First-principles data

| formula | space group | case | functional | remark | result |
|---|---|---|---|---|---|
| LiGe | No. 71 | - | SCAN | - | density of electronic states g(E) within roughly 0.2 eV on either side of the Fermi level 0.162 states/eV per atom; avg. Fermi velocity vF 6.702 10⁵ m/s |
| Nb2W2As3P5 | Cm | - | DFT-r2SCAN | doubtful: the average over energy may be far from the value at the Fermi level itself, and can even change the other way | density of electronic states g(E) within roughly 0.4 eV on either side of the Fermi level 0.276 states/eV per atom |
| SrC₂N₂Se₂ | No. 15 | -2.4% uniaxial strain along [001] | DFT-PBEsol | doubtful | hole effective mass (harmonic mean over directions) 2.027 mₑ |
| Sr₂PtPd₃As₄ | No. 8 | +2.4% biaxial strain in the (001) plane, other dimensions held | DFT-PBE | - | nearest-neighbor distance averaged over all atoms 2.701 angstrom; minimum first-shell coordination distance d_min of Pt 2.521 angstrom; longest Pt–neighbour distance in the first coordination sphere 2.646 angstrom |